Calculated properties

With HSE06, we obtain for tetragonal Cu2 Si2 Zr1 (space group I4/mmm) (remark: doubtful: it includes the strain energy of another functional's geometry) a formation energy of -0.50 eV/atom.

Calculations on Zr5TiSi4 (space group P4/m) with HSE06 yield a formation energy of -0.95 eV/atom.

With HSE06, we obtain for trigonal Ag2 Al1 Lu3 (space group P-3m1) (remark: doubtful: it includes the strain energy of another functional's geometry) a formation energy of -0.37 eV/atom.

With PET-OMAD-S (machine-learned potential), we obtain for tetragonal Au2 Ta3 (space group I4/mmm) a formation energy of -0.18 eV/atom.

With r2SCAN, we obtain for orthorhombic C4 Ta3 W1 (space group Amm2) a formation energy of -0.07 eV/atom.

With r2SCAN, we obtain for Ni6Au3Zn2Cu (space group C2/m) (remark: doubtful) a formation energy of -0.02 eV/atom.

With LDA, we obtain for monoclinic I2 In1 Rb1 (space group C2/c) (remark: doubtful) a formation energy of -1.24 eV/atom.

With RPA@r2SCAN, we obtain for tetragonal Mo1 Ti4 (space group I4/m) a formation energy of 0.00 eV/atom.